Simulation summary

According to GGA-PBEsol, a S-for-Cl substitution (site 1 of 3) in K₆Cl₅Br (C2/m, No. 12) (10% S-doped) has a net spin magnetic moment per cell of 1 Bohr magnetons and a largest local spin magnetic moment μ_spin of 0.493 Bohr magnetons.
According to GGA-PBEsol, As substituting for Te in a sheet of MoTe2 (7.14% As) (remark: doubtful) has a work function of 5.1 eV.
At the GGA-PBEsol level, the (010) GeSiO₄ surface (Cmmm, No. 65) (6.1 Å thin film) shows a surface energy σ of 0.9 J m-2.
According to GGA-PBEsol, Ni₃Pd₂ (C2/m, No. 12) has a DOS near EF (about ±0.2 eV) of 1.686 states/eV per atom, a DOS spin polarization near EF of -81.38 % and a largest local spin magnetic moment μ_spin of 0.771 Bohr magnetons.
At the r²SCAN level, a Pb-for-Al substitution in AlGaN₂ (C222, No. 21) (biaxially strained by -0.5% in the (110) plane ({100} in cubic notation), substituted fraction 1/8) shows a calculated maximum bandgap in the neighbourhood of the Fermi energy of 1.661 eV and a calculated ε(lowest unoccupied) − ε(highest occupied) of 0.000 eV.
According to SevenNet-0+D3(BJ) (machine-learned potential), Ga2SeS (P63mc) has a V/N of 23 Å³ per atom.
At the HSE level, a sheet of BiSbSeTe2 (R3m) (2 layers) (remark: doubtful) shows a VBM depth below vacuum of 5.2 eV.
At the GGA-PBE level, Y₂SSe₂ (P-6m2, No. 187) shows a formation energy per atom of -1.7 eV atom⁻¹.
As measured, Hf2Ga (I4/mcm) has a band gap of 0 eV (C16 (Al2Cu type), a metal, no gap). According to GGA-PBEsol, Hf2Ga (I4/mcm) has a calculated bandgap energy of 0.0 eV.
According to vdW-DF, a neutral Ti-on-Mn antisite in pyrophanite (MnTiO3) (R-3) (40-atom cell) has a net spin magnetic moment per cell of 3 Bohr magnetons and a largest local spin magnetic moment μ_spin of 4.302 Bohr magnetons.
According to GGA-PBE, an In-for-Si substitution in HfSiN₂O (P2₁, No. 4) (substitution level 1/6) (remark: doubtful: the moment doesn't fit the electron count, so bands are partly filled on this k-mesh) has a calculated maximum bandgap in the neighbourhood of the Fermi energy of 3.302 eV and a calculated ε(lowest unoccupied) − ε(highest occupied) of 0.000 eV.
According to GGA-PBE, the (11-20) surface of In2AlAs3 (P3m1) (8.5 Å film) has a surface energy σ of 0.5 J m-2.
According to rev-vdW-DF2, a slab cut parallel to the (100) plane of Cu₂ThGe₂ (around 8 Å in thickness, indices relative to the ordered structure's axes) has a work function of 4.3 eV.
Measurements on BaTiO3 (P4mm) find an electron mass of 6.5 m_e. At the r²SCAN level, cubic BaTiO3 (Pm-3m) shows an electron effective mass m* of 0.62 mₑ.
According to HSEsol, the (11-20) YbNaS₂ surface (R-3m, No. 166) (3.9 Å thin film) (remark: 4f levels left out) has a calculated direct band gap of 4.007 eV.
According to r²SCAN, a Cu-for-Na substitution in Nb₄Na₂O₁₁ (C2/m, No. 12) (substitution level 1/4) has a substitution energy of 3.4 eV.